Simulation summary

Crystal	Symmetry	Case	Theory	Calculated absorption onset offset E_onset − Eg [eV]	n at 589 nm	Optical anisotropy Δn (589 nm)
BaCoO2	P3121	gap: HSE06, wavelength: 589, thickness: 500	an independent-particle absorption spectrum (r²SCAN+U, shifted to HSE06's gap)	0.73	2.03	0.002
Mg3FeO4	C2/m, no. 12	gap: HSE06, wavelength: 589, thickness: 500	an independent-particle absorption spectrum (r²SCAN+U, shifted to HSE06's gap)	1.53	1.85	0.017